GaB3N4 (Imm2), pressure: 2 GPa
functional: r²SCAN+D4
conduction-band effective mass: 0.52 m0

Cs2SiAsP (Ima2)
functional: mTASK
conduction-band effective mass: 0.76 m0

ZrS3 (zirconium trisulphide) (Cmcm)
functional: HSE06+D3
conduction-band effective mass: 0.69 m0

LaScAl2O6 (Imm2)
functional: PBEsol
conduction-band effective mass: 1.59 m0

AuAlGeSe4 (I-4), lattice parameters set to AuAlSiSe4 values
functional: LDA
conduction-band effective mass: 0.11 m0

La3CuO6 (P2/m)
functional: r²SCAN
remark: doubtful
conduction-band effective mass: 2.12 m0

Si2GeC3 (Cm), -1.6% (100) biaxial strain
functional: r²SCAN
remark: doubtful
conduction-band effective mass: 0.42 m0

SiCl4 (silicon(IV) chloride) (I-43m), pressure: 1 GPa
functional: r²SCAN+D4
conduction-band effective mass: 0.82 m0

AgC2N3 (silver(I) dicyanamide) (Pnma), biaxially strained by +3% in the (001) plane, cell otherwise fixed
functional: PBEsol
remark: doubtful
conduction-band effective mass: 0.64 m0

Rn (P6_3/mmc)
functional: HSEsol
conduction-band effective mass: 0.37 m0

scheelite-type YVO4 (I41/a)
functional: HSE06
remark: doubtful
conduction-band effective mass: 2.91 m0

NaCaTlGe (F-43m)
functional: mBJ
remark: doubtful: the gap is so narrow that the bands may be inverted
conduction-band effective mass: 0.12 m0

YScGe2O7 (C2)
functional: HSEsol
conduction-band effective mass: 0.46 m0

Kr (krypton) (Im-3m)
functional: rSCAN
conduction-band effective mass: 0.53 m0
experiment: Kr (solid, Fm-3m): electron mass = 0.5 m_e (from Wannier series of methyl iodide impurity, impurity absorption spectra)

double perovskite Sr2AlTaO6 (Fm-3m), +1% biaxial strain in the (110) plane
functional: PBEsol
conduction-band effective mass: 0.78 m0

CSe2 (carbon diselenide) (P4_2/mnm), pressure: 2 GPa
functional: mBJ
conduction-band effective mass: 0.79 m0

Cd4ZnHgS6 (P1)
functional: r²SCAN
conduction-band effective mass: 0.14 m0

Y2ScInN4 (Fmmm)
functional: r²SCAN
conduction-band effective mass: 0.32 m0

Rb2TeCl4Br2 (I4/mmm)
functional: OFR2
conduction-band effective mass: 0.49 m0

AlBNP (C2/m), on the lattice of GaBNP
functional: HSE06
conduction-band effective mass: 0.47 m0

ZnSnAsP (I2_12_12_1), under uniaxial strain of +3.6% in the [100] direction, other dimensions fixed
functional: r²SCAN
conduction-band effective mass: 0.04 m0

MgZnSe2 (P3m1)
functional: PBEsol
conduction-band effective mass: 0.13 m0

tI16-B2CO
functional: HSE06
conduction-band effective mass: 0.42 m0

Ag4Ge2S4TeSe (Cm), -1% biaxial strain in the (001) plane
functional: AM05
conduction-band effective mass: 0.11 m0